DFT results

DFT-r2SCAN run on beta-LuAlB4 finished: total magnetic moment per atom = 0.00 μ_B/atom
r²SCAN+rVV10 run on CsAg2PS4 [C2] finished: total magnetic moment per atom = 0.00 μ_B/atom
DFT-r2SCAN run on LuAgSb2 [P4/nmm] finished: total magnetic moment per atom = 0.00 μ_B/atom
r²SCAN+rVV10 run on LuTeBr [Pmmn] finished: total magnetic moment per atom = 0.00 μ_B/atom
DFT-HSE06 run on lanthanum oxybromide [P4/nmm] finished: total magnetic moment per atom = 0.00 μ_B/atom
r²SCAN+rVV10 run on Pb(AsF6)F [C2/m] finished: total magnetic moment per atom = 0.00 μ_B/atom
r²SCAN+rVV10 run on TlCoF3 [P4/mmm] finished: total magnetic moment per atom = 0.00 μ_B/atom
r²SCAN+rVV10 run on CsTiCl3 [P63/mmc] finished: total magnetic moment per atom = 0.00 μ_B/atom
DFT-HSE06 run on MgB2C2 [P-3m1] finished: total magnetic moment per atom = 0.00 μ_B/atom
DFT-r2SCAN run on GdCr2B6 [Immm] finished: total magnetic moment per atom = 0.66 μ_B/atom
DFT-PBE run on Ta2WCo2B4 [C2/m] finished: total magnetic moment per atom = 0.00 μ_B/atom
r²SCAN+U run on ZnFeTi2O6 [P1] (remark: the magnetic order is undecided) finished: total magnetic moment per atom = 0.00 μ_B/atom
r²SCAN+U run on FeNbCl6 [P-1] finished: total magnetic moment per atom = 0.38 μ_B/atom
r²SCAN+U run on NiMn2TiO6 [R3] finished: total magnetic moment per atom = 0.60 μ_B/atom
DFT-r2SCAN run on Pd7Sb [Fm-3m] finished: total magnetic moment per atom = 0.00 μ_B/atom
DFT-r2SCAN run on CeU4N5 [R-3m] finished: total magnetic moment per atom = 0.00 μ_B/atom
r²SCAN+D4 run on SbBr2F [Pnma] finished: total magnetic moment per atom = 0.00 μ_B/atom
DFT-r2SCAN run on MgGe(BO3)2 [P-31c] finished: total magnetic moment per atom = 0.00 μ_B/atom
DFT-r2SCAN run on α-molybdenum monoboride finished: total magnetic moment per atom = 0.00 μ_B/atom
DFT-PBEsol run on Ba2Ni2O5 [Fdd2] finished: total magnetic moment per atom = 0.00 μ_B/atom
DFT-r2SCAN run on orthorhombic PrNiO3 (remark: 4f moments left out) finished: total magnetic moment per atom = 0.00 μ_B/atom
DFT-PBE run on ε-cobalt monosilicide finished: total magnetic moment per atom = 0.00 μ_B/atom
HSEsol run on Ba2SnBr6 [Pnma] finished: total magnetic moment per atom = 0.00 μ_B/atom
DFT-PBE run on MnPtF8 [Imm2] finished: total magnetic moment per atom = 0.00 μ_B/atom